DFT results

Ga2 Ir2 Li2 Ti1 Zn1 (space group P4̄m2) / r2SCAN / field gradient Vzz (Li) 0.01 ×10²¹ V/m² / field gradient Vzz (Ti) -1.27 ×10²¹ V/m² / field gradient's asymmetry (Ti) 0.00 / quadrupole coupling size (Ti) 7.57 MHz / highest NQR line (Ti) 1.62 MHz / field gradient Vzz (Zn) 1.47 ×10²¹ V/m²
C5H5ClNO4Re (space group P21/c) / r²SCAN+rVV10 / field gradient Vzz (N) 2.66 ×10²¹ V/m² / field gradient's asymmetry (N) 0.14 / quadrupole coupling size (N) 1.32 MHz / highest NQR line (N) 1.03 MHz / field gradient Vzz (Re) 4.00 ×10²¹ V/m² / field gradient's asymmetry (Re) 0.70
Cs2BaPb4 (space group Cmcm) / r2SCAN / field gradient Vzz (Cs) -4.87 ×10²¹ V/m² / field gradient's asymmetry (Cs) 0.67 / quadrupole coupling size (Cs) 0.404 MHz / highest NQR line (Cs) 0.082 MHz / field gradient Vzz (Ba) 10.2 ×10²¹ V/m² / field gradient's asymmetry (Ba) 0.52
Ca1 Cu4 Pd1 (space group P6̄m2) / r2SCAN / field gradient Vzz (Ca) 3.41 ×10²¹ V/m² / field gradient's asymmetry (Ca) 0.00 / quadrupole coupling size (Ca) 3.37 MHz / highest NQR line (Ca) 0.722 MHz / field gradient Vzz (Pd) -6.88 ×10²¹ V/m² / field gradient's asymmetry (Pd) 0.00
Ca1 Pd7 Te2 (space group I4/mmm) / r2SCAN / field gradient Vzz (Ca) 0.22 ×10²¹ V/m² / field gradient's asymmetry (Ca) 0.00 / quadrupole coupling size (Ca) 0.222 MHz / highest NQR line (Ca) 0.048 MHz / field gradient Vzz (Te) 4.92 ×10²¹ V/m² / field gradient's asymmetry (Te) 0.00
Y3Mg3RhZn2 (space group P-62m) / r2SCAN / field gradient Vzz (Y) -3.14 ×10²¹ V/m² / field gradient's asymmetry (Y) 0.23 / field gradient Vzz (Mg) 0.70 ×10²¹ V/m² / field gradient's asymmetry (Mg) 0.25 / quadrupole coupling size (Mg) 3.35 MHz / highest NQR line (Mg) 0.994 MHz
Al3 Co1 V12 (space group Pmmm) / r2SCAN / field gradient Vzz (Co) -0.93 ×10²¹ V/m² / field gradient's asymmetry (Co) 0.74 / quadrupole coupling size (Co) 9.46 MHz / highest NQR line (Co) 1.91 MHz
Cr1 Hf1 Zn4 (space group F4̄3m) / r2SCAN / field gradient Vzz (Hf) 0.00 ×10²¹ V/m² / field gradient Vzz (Cr) 0.00 ×10²¹ V/m² / field gradient Vzz (Zn) 1.36 ×10²¹ V/m² / field gradient's asymmetry (Zn) 0.00 / quadrupole coupling size (Zn) 4.02 MHz / highest NQR line (Zn) 1.20 MHz
KLi4Ag3Cl12 (space group Im-3) / r2SCAN / field gradient Vzz (K) 0.00 ×10²¹ V/m² / field gradient Vzz (Li) 0.01 ×10²¹ V/m² / field gradient Vzz (Ag) -2.18 ×10²¹ V/m² / field gradient's asymmetry (Ag) 0.72 / field gradient Vzz (Cl) 17.2 ×10²¹ V/m² / field gradient's asymmetry (Cl) 0.33
TlZnInI4 (space group P21/m) / r²SCAN+rVV10 / field gradient Vzz (Tl) 8.05 ×10²¹ V/m² / field gradient's asymmetry (Tl) 0.82 / field gradient Vzz (Zn) 1.04 ×10²¹ V/m² / field gradient's asymmetry (Zn) 0.59 / quadrupole coupling size (Zn) 3.07 MHz / highest NQR line (Zn) 0.869 MHz
hexagonal Ni2In (space group P63/mmc) / r2SCAN / field gradient Vzz (In) 7.36 ×10²¹ V/m² / field gradient's asymmetry (In) 0.00 / quadrupole coupling size (In) 137 MHz / highest NQR line (In) 22.9 MHz
As2 Ba1 O8 Sc1 (space group C2/m) / r2SCAN / field gradient Vzz (Ba) 14.5 ×10²¹ V/m² / field gradient's asymmetry (Ba) 0.83 / quadrupole coupling size (Ba) 82.7 MHz / highest NQR line (Ba) 45.9 MHz / field gradient Vzz (Sc) -0.90 ×10²¹ V/m² / field gradient's asymmetry (Sc) 0.25